First-principles data

* SrZn2InSi (space group C2): DFT (PBEsol) volume 21 Å³ per atom
* MgZnGeS4 (space group I-4): HSE06 hybrid DFT volume 22 Å³ per atom
* Zr$_{3}$Mg (space group Pm$\bar{3}$m): MACE-MPA-0 (machine-learned potential) volume 22 Å³ per atom
* SnAuCa$_{2}$ (space group P4/mmm): r2SCAN+SOC volume 26 Å³ per atom